Simulation summary

Cs6TeSF2 (Fm-3m) / DFT-PBE (remark: doubtful: the cell and its end members may not have kept one structure) / enthalpy of mixing ΔH_mix from the Pm-3m end members Cs3TeF and Cs3SF: 4.977 meV atom⁻¹